DFT results

r2SCAN+rVV10 gives a W atom (in C5O5W; bonded to 5 C, and to 2 Pt of the surface) of the adsorbed product of the step W(CO)6 → W(CO)5* + CO* on bare Pt(111) (coverage 0.94 per nm²) (remark: the program warned about the relaxation's electronic state; the product may have lower forms) a shortest bond length W-C of 2.04 Å, a longest bond length W-C of 2.14 Å, a shortest bond length W-Pt (to the surface) of 2.60 Å, a longest bond length W-Pt (to the surface) of 2.64 Å and a height above the adsorbate-free surface's top heavy atom of 2.1 Å.